Task: estimate the rVV10 result for C₇H₇NO₂S₄ in P2₁/c (at a pressure of 1 GPa) (remark: doubtful).
Answer: m_e* 3.33 m₀

Task: estimate the DFT-PBEsol result for Ag₃PSe₄ in Pmn2₁ ((001)-plane biaxial strain: +3%) (remark: doubtful: the gap is so narrow that the bands may be inverted).
Answer: m_e* 0.13 m₀

Q: What does vdW-DF-cx give for anatase TiO2 in I41/amd (+0.75% shear strain between [001] and [110])?
A: The m_e* is 0.55 m₀.
Experiment gives unstrained TiO2 (anatase, I41/amd) an electron mass of 1 m_e (single crystal).

Q: What does DFT-PBEsol give for SrCa₂Te₃ in C2/c (remark: doubtful)?
A: The m_e* is 0.34 m₀.

Task: estimate the rev-vdW-DF2 result for Hf2Sn3S10 in P-3m1.
Answer: m_e* 0.50 m₀

Q: What does TASK give for BiSF in P6₃mc (in the unit cell of BiSeF)?
A: The m_e* is 0.54 m₀.

Q: What does DFT-r2SCAN give for MgB₄ in Pnma ((100)-plane biaxial strain: +1.2%)?
A: The m_e* is 0.44 m₀.

Q: What does r2SCAN+rVV10 give for GeSb₄S₇ in P-3m1 ((0001)-plane biaxial strain: +1.5%)?
A: The m_e* is 0.24 m₀.

Task: estimate the rVV10 result for C₄H₉NO₄Se in Pc (remark: doubtful).
Answer: m_e* 2.91 m₀

Q: What does DFT-PBEsol give for In₂Al₆P₅As₃ in P3m1?
A: The m_e* is 0.36 m₀.

Q: What does r2SCAN+D3(BJ) give for C11H20N2S3 in P1 (remark: doubtful)?
A: The m_e* is 5.20 m₀.

Task: estimate the r2SCAN+D3(BJ) result for ZrMo₂O₈ in P-3m1 ([1-100] axis strained uniaxially by -1%) (remark: doubtful: it relaxed to a cell whose proportions differ from the given one's by over 8%).
Answer: m_e* 1.00 m₀